DFT results

When the reaction Hf(NMe2)4 → Hf(NMe2)3* + NMe2* (Hf(NMe2)4 = tetrakis(dimethylamido)hafnium) at a full inhibitor layer of 1,3-dimethylimidazol-2-ylidene (bound by IMe → C5H7N2* + ½ H2; 3.4 per nm²), less one molecule per cell, on bare W(110) surface (1.48 nm² cell) is calculated with r²SCAN+rVV10, the Bader charge of the reacting W atom at the transition state is 0.07 e, the Bader charge of the reacting Hf atom at the transition state is 2.34 e and the Bader charge of the reacting N atom at the transition state is -1.20 e.